Q: What does PET-OMat-S (machine-learned potential) give for NbSiC2 [P3m1]?
A: The lowest optical phonon at the zone centre (negative if imaginary) is 51.76 cm⁻¹.

Q: What does GW (G₀W₀@PBE) give for 2H-SiC (biaxially strained by +1% in the (0001) plane)?
A: The calculated band gap is 3.24 eV.
As measured, unstrained SiC (2H, P63mc) has a band gap of 3.3 eV.

Task: estimate the RPBE result for HfWO5 [#31] (-1.5% axial strain along [100] at fixed cross-section).
Answer: mean electron mass 0.81 m_e

Q: What does PBEsol give for GaAl2N3 [#156] (ordered P3m1 structure with 33% unlike-atom pairs)?
A: The volume is 10.8 Å³/atom.